DFT results

[r2SCAN] Ga solute at the Σ5(310)[001] STGB in fcc Al, solute coverage of one atom per 1.01 nm² (remark: not checked against measurements): free surface segregation energy E_seg (bulk Al substitutional reference, as-cleaved solute site, exothermic negative) = -0.55 eV